We ran GGA-PBEsol on Ba₂FeO₂F₂ (space group I4/mmm) and found that its density of states within about 0.2 eV of the Fermi level is 0.337 states/eV per atom, its spin polarisation near the Fermi level is -75.61 %, its shear modulus (Hill average) is 39.62 GPa, its Young's modulus (Hill average) is 101.9 GPa, its elastic constant C11 is 110.5 GPa and its elastic constant C12 is 51.72 GPa. When Al4P3As (space group R3m) is calculated with PET-OMAD-S+D3(BJ) (machine-learned potential), the lowest optical phonon at the zone centre (negative if imaginary) is 61.19 cm⁻¹, the mean lattice thermal conductivity at 300 K is 40.88 W/(m K), the lattice thermal conductivity across the c axis at 300 K is 48.82 W/(m K) and the mean lattice thermal conductivity at 300 K with a single isotope of each element is 40.88 W/(m K). We ran r2SCAN+D4 on KInO₂ (space group P6₃/mmc) (biaxially strained by -1% in the (112̄0) plane) and found that its energy relative to the unstrained cell is 1.784 meV/atom and its mean in-plane stress, positive in tension is -2.015 GPa. We ran GFN1-xTB (tight binding) on ordered InAs₀.₂₅P₀.₇₅ (space group Pm3̄m) (uniaxial [110] strain of -2%) (remark: without LO-TO splitting) and found that its highest zone-center phonon is 281 cm-1. We ran GGA-PBEsol on Zr2Cu4Si3Ge (space group Amm2) (remark: doubtful: it relaxed to a cell whose proportions differ from the given one's by over 8%) and found that its longitudinal speed of sound in a polycrystal is 5.947 km/s, its transverse speed of sound in a polycrystal is 3.142 km/s and its elastic Debye temperature is 430.8 K. We ran LDA on ScBiO₄ (space group P2/c) and found that its calculated band gap is 1.08 eV. When Sc2RhNi (space group P4/mmm) is calculated with vdW-DF-cx, the density of states within about 0.2 eV of the Fermi level is 0.504 states/eV per atom and the mean Fermi velocity is 4.941 10⁵ m/s. When Ga₅AlN₆ (space group Cmmm) (biaxially strained by -1% in the (001) plane) is calculated with r²SCAN, the energy relative to the unstrained cell is 2.321 meV/atom and the mean in-plane stress, positive in tension is -4.138 GPa. When HfMo3C4 (space group Cmmm) is calculated with r2SCAN-L, the volume is 10.9 Å³/atom. We ran HSE06 on ordered GaP₀.₅As₀.₂₅Sb₀.₂₅ (space group P3m1) and found that its volume is 22.9 Å³/atom. When MnSbO₂I (space group P2₁/m) is calculated with LDA (remark: not the ground state), the calculated band gap is 1.25 eV. When Pb₄ZnTeSe₄ (space group I4/m) is calculated with PET-OMAD-S (machine-learned potential), the formation energy is -0.43 eV/atom. We ran r²SCAN on CsK₂I₃ (space group P3̄m1) and found that its calculated smallest direct gap is 4.447 eV. We ran DD-RSH-CAM on CaLa₂ZrO₆ (space group R3) and found that its calculated band gap is 7.29 eV. When TaPt₂ (space group Immm) is calculated with r²SCAN (remark: without LO-TO splitting), the highest zone-center phonon is 171 cm-1. We ran r²SCAN on IrAgCu₂ (space group P4/mmm) (at 10 gigapascals) and found that its density of states within about 0.2 eV of the Fermi level is 0.832 states/eV per atom and its mean Fermi velocity is 3.742 10⁵ m/s. We ran rVV10 on HfVSe3Te (space group P3m1) and found that its volume is 24.6 Å³/atom. When LaPtZn₂ (space group R3m) is calculated with GGA-PBEsol, the elastic constant C13 is 52.26 GPa, the elastic constant C33 is 114.0 GPa, the elastic constant C44 is 21.73 GPa, the Drude plasma energy (mean over directions) is 4.659 eV, the Drude plasma energy (in the basal plane) is 5.259 eV and the Drude plasma energy (along c) is 3.130 eV. When NbMn₄Mg (space group F4̄3m) is calculated with MACE-MPA-0 (machine-learned potential), the volume is 13.3 Å³/atom. We ran WC on MgZr₂Rh₃ (space group P4/mmm) (lattice parameters set to MgTi₂Rh₃ values) and found that its density of states within about 0.2 eV of the Fermi level is 0.627 states/eV per atom. When ordered In₀.₂Al₀.₈As₀.₆P₀.₄ (space group Imm2) is calculated with WC, the calculated smallest direct gap is 1.183 eV. When SrNi₂As₂ (space group I4/mmm) is calculated with HSE12s, the volume is 17.3 Å³/atom. We ran PET-MAD-S 1.6 (machine-learned potential) on Ca₃AsBr₃ (space group Pm3̄m) and found that its volume is 29.7 Å³/atom. When K₃AuI₂ (space group I4/mmm) is calculated with r2SCAN+D3(BJ), the volume is 41.0 Å³/atom.